Q: What does GGA-PBEsol give for Co substituting for Ni in Mo7Ni (Im-3m) (1 of 4 replaced) (remark: doubtful)?
A: The net magnetic moment of the simulation cell (spin only) is 1.749 μB.

Task: estimate the r²SCAN result for Sb substituting for Te in Ag2Al2Se3Te (C2) (1 in 4).
Answer: net magnetic moment of the simulation cell (spin only) 0.999 μB and largest on-site spin moment 0.247 μB

Task: estimate the GGA-PBEsol result for a neutral native N interstitial in In4GaAlN6 (P3) (supercell of 36 atoms).
Answer: net magnetic moment of the simulation cell (spin only) 1.074 μB and largest on-site spin moment 0.247 μB

Q: What does rVV10 give for a neutral Ca-on-I antisite (site 1 of 2) in Ca2HgI4 (R-3m) (supercell of 28 atoms) (remark: doubtful)?
A: The net magnetic moment of the simulation cell (spin only) is 0.333 μB and the largest on-site spin moment is 0.064 μB.

Task: estimate the r2SCAN+rVV10 result for Cs substituting for Ba (10-fold site) in Ba4OBr6 (P63mc) (1 of 16 replaced).
Answer: net magnetic moment of the simulation cell (spin only) 1 μB and largest on-site spin moment 0.896 μB

Q: What does DFT-LDA give for a neutral Mo monovacancy (site 1 of 2) in Mo3VTe8 (P-6m2) (supercell of 36 atoms) (remark: doubtful: the moment doesn't fit the electron count, so bands are partly filled on this k-mesh)?
A: The net magnetic moment of the simulation cell (spin only) is 2.612 μB and the largest on-site spin moment is 1.169 μB.

Q: What does r2SCAN+rVV10 give for Mn substituting for Cu (site 1 of 2) in YbCu2 (P63/mmc) (1 of 24 replaced)?
A: The net magnetic moment of the simulation cell (spin only) is 4.283 μB and the largest on-site spin moment is 3.748 μB.

Task: estimate the HSE result for a neutral vanadium-on-Ti antisite in Hf3TiVN5 (R3m) (supercell of 40 atoms) (remark: doubtful: the cells may be in different spin or electronic states, so their differences needn't come from the stated change).
Answer: net magnetic moment of the simulation cell (spin only) 8.191 μB and largest on-site spin moment 1.852 μB

Task: estimate the DD-RSH-CAM result for Y substituting for Hf in HfNb3O6 (R-3) (1 of 4 replaced) (remark: doubtful).
Answer: net magnetic moment of the simulation cell (spin only) 1 μB

Q: What does r2SCAN+D3(BJ) give for S substituting for I in ordered CsBr0.6I0.4 (C2/m) (1 of 6 replaced)?
A: The net magnetic moment of the simulation cell (spin only) is 1 μB and the largest on-site spin moment is 0.918 μB.

Q: What does HSE give for a neutral In monovacancy (site 1 of 8) in ordered InP0.875Sb0.125 (R3m) (supercell of 48 atoms) (remark: doubtful)?
A: The net magnetic moment of the simulation cell (spin only) is 1.002 μB.

Q: What does WC give for Ge substituting for Sb in Ba2ScSbO6 (Fm-3m) (1 of 4 replaced) (remark: doubtful)?
A: The net magnetic moment of the simulation cell (spin only) is 0.255 μB and the largest on-site spin moment is 0.022 μB.

Task: estimate the r²SCAN result for Fe substituting for Mn in orthorhombic CsMnO4 (1 of 4 replaced).
Answer: net magnetic moment of the simulation cell (spin only) 1 μB and largest on-site spin moment 0.682 μB

Task: estimate the r²SCAN result for N substituting for O (site 3 of 6) in CsAuI4O12 (C2) (4.17% N doping).
Answer: net magnetic moment of the simulation cell (spin only) 1 μB and largest on-site spin moment 0.719 μB

Q: What does GGA-PBEsol give for a neutral N monovacancy in HgZnC4N4S4 (P1) (supercell of 28 atoms) (remark: doubtful: it relaxed to a cell whose proportions differ from the given one's by over 8%)?
A: The net magnetic moment of the simulation cell (spin only) is 1 μB and the largest on-site spin moment is 0.244 μB.

Task: estimate the GGA-PBEsol result for Co substituting for Pd in RuPt6Pd (P4/mmm) (1 in 4) (remark: doubtful).
Answer: net magnetic moment of the simulation cell (spin only) 2.735 μB